amorphous indium-zinc oxide (1:2 In:Zn), O atom (bonded to 4 Zn; 2.44 Å from the defect) at interstitial H (charge +1; as a hydroxyl; nearest metals Zn at 2.4 Å, Zn at 2.4 Å, Zn at 2.5 Å, Zn at 2.6 Å and In at 2.8 Å) by LAK on r2SCAN geometries (remark: such values missed their lab check; a learned potential made the glass) → NQCC C_Q for ¹⁷O -2.52 MHz
a-In–Ga–Zn–O with cation ratio In:Ga:Zn = 1:2:1, O atom (bonded to 3 Ga; 2.43 Å from the defect) at interstitial H (charge +1; as a hydroxyl; nearest metals Ga at 2.5 Å, In at 2.7 Å, In at 3.0 Å, Zn at 3.0 Å and Ga at 3.1 Å) by LAK on r2SCAN geometries (remark: such values missed their lab check; a learned potential made the glass) → NQCC C_Q for ¹⁷O 3.70 MHz
a-In–Ga–Zn–O with cation ratio In:Ga:Zn = 1:3:6, O atom (bonded to 1 In, 1 Ga and 2 Zn; 3.80 Å from the defect) at an O vacancy with one H 2.9 Å away (charge -1; as H on metal; the missing O was bonded to 1 Ga and 2 Zn; the metals nearest to the vacant site are Ga at 1.5 Å, Zn at 1.7 Å, Zn at 1.8 Å, Zn at 2.7 Å and Ga at 3.3 Å) by LAK on r2SCAN geometries (remark: such values missed their lab check; a learned potential made the glass; metals trap two of the electrons, and in HSE06 such forms are almost never as stable as charge +1; the sign means little, as η is near 1) → NQCC C_Q for ¹⁷O 2.65 MHz
a-In–Ga–Zn–O with cation ratio In:Ga:Zn = 10:1:1, O atom (bonded to 3 In and 1 Zn; 2.88 Å from the defect) at an O vacancy (charge 0; the missing O was bonded to 3 In and 1 Ga; nearest metals Ga at 1.5 Å, In at 2.2 Å, In at 2.2 Å, In at 2.8 Å and In at 3.6 Å) by DFT-r2SCAN (remark: such values missed their lab check; a learned potential made the glass; the structure isn't a minimum in HSE06; includes a lasting rearrangement of the glass; the sign means little, as η is near 1) → NQCC C_Q for ¹⁷O -3.02 MHz, electric field gradient asymmetry parameter 0.94
amorphous Ga-Zn oxide (Ga:Zn = 5:1), O atom (bonded to 3 Ga at 1.87 to 1.95 Å), defect-free, quenched sample 5 by DFT-r2SCAN (remark: such values missed their lab check; a learned potential made the glass) → NQCC C_Q for ¹⁷O 5.70 MHz, electric field gradient asymmetry parameter 0.11
amorphous indium-gallium oxide (2:1 In:Ga), O atom (bonded to 2 In and 1 Ga at 1.85 to 2.09 Å), non-defective cell, melt-quench realization 8 by DFT-r2SCAN (remark: such values missed their lab check; a learned potential made the glass) → NQCC C_Q for ¹⁷O 5.34 MHz, electric field gradient asymmetry parameter 0.10
amorphous indium-zinc oxide (1:5 In:Zn), O atom (bonded to 1 In and 3 Zn at 1.93 to 2.18 Å), non-defective cell, melt-quench realization 3 by DFT-r2SCAN (remark: such values missed their lab check; a learned potential made the glass) → NQCC C_Q for ¹⁷O -4.63 MHz, electric field gradient asymmetry parameter 0.47
a-In–Ga–Zn–O with cation ratio In:Ga:Zn = 1:3:2, O atom (bonded to 2 In and 1 Ga; 3.15 Å from the defect) at interstitial H (charge -1; as a hydroxyl; nearest metals Ga at 2.4 Å, Zn at 2.4 Å, In at 2.7 Å, Ga at 3.0 Å and Ga at 3.0 Å) by LAK on r2SCAN geometries (remark: such values missed their lab check; a learned potential made the glass; metals trap two of the electrons, and in HSE06 such forms are almost never as stable as charge +1) → NQCC C_Q for ¹⁷O 4.58 MHz